- ZrCo2Zn [P4/mmm], neutral V_Co center, 32-atom supercell: hybrid DFT (HSE06) D(E) averaged from about 0.4 eV below to about 0.4 eV above EF 0.289 states/eV per atom
- Ti4Fe3Pd [P4/mmm], neutral V_Pd center, 32-atom supercell: r2SCAN+rVV10 (remark: doubtful) D(E) averaged from about 0.4 eV below to about 0.4 eV above EF 0.728 states/eV per atom, spin polarization around the Fermi energy -11.81 %, cell spin magnetic moment 4.365 μB, largest atomic spin magnetic moment 1.891 μB
- anti-ThCr2Si2-type La2BiO2, B_O center, 25% B substitution: TM D(E) averaged from about 0.4 eV below to about 0.4 eV above EF 0.318 states/eV per atom
- MgLaAgSi2 [I-4m2], neutral Ag-on-La antisite, 25-atom cell: optB88-vdW D(E) averaged from about 0.4 eV below to about 0.4 eV above EF 0.334 states/eV per atom
- LaY2Al9 [C2/m], neutral V_Al center (site 1 of 3), 36-atom supercell: DFT-PBEsol D(E) averaged from about 0.4 eV below to about 0.4 eV above EF 0.504 states/eV per atom
- Ti5TaSb2 [P-4m2], neutral V_Ti center (site 2 of 2), 32-atom supercell: DFT-PBEsol D(E) averaged from about 0.4 eV below to about 0.4 eV above EF 1.279 states/eV per atom
- TiAl3-type TaPd3, Rh_Ta center, 1 of 9 replaced: DFT (r2SCAN) D(E) averaged from about 0.4 eV below to about 0.4 eV above EF 0.449 states/eV per atom
- Mn2Fe2Co2SnSi [P-4m2]: DFT-PBEsol D(E) averaged from about 0.4 eV below to about 0.4 eV above EF 1.066 states/eV per atom, spin polarization around the Fermi energy 9.68 %, largest atomic spin magnetic moment 2.686 μB, energy relative to the composition-weighted average of Mn4Co2SnSi and Fe4Co2SnSi in their P-4m2 forms 72.27 meV/atom
- Mo3Zn [Pm-3n], W_Mo center, 1 of 24 replaced: HISS D(E) averaged from about 0.4 eV below to about 0.4 eV above EF 0.460 states/eV per atom
- MgTaRh2 [P4/mmm], W_Ta center, 1 of 8 replaced: DFT-PBEsol D(E) averaged from about 0.4 eV below to about 0.4 eV above EF 0.560 states/eV per atom
- Ti2PtPdGa2 [P-6m2], Pb_Ga center (next to 3 Pd, 2 Pt and 6 Ti), 1 of 12 replaced: r2SCAN+SOC D(E) averaged from about 0.4 eV below to about 0.4 eV above EF 0.645 states/eV per atom
- NaCl-type mercury polonide: PBEsol+SOC D(E) averaged from about 0.4 eV below to about 0.4 eV above EF 0.528 states/eV per atom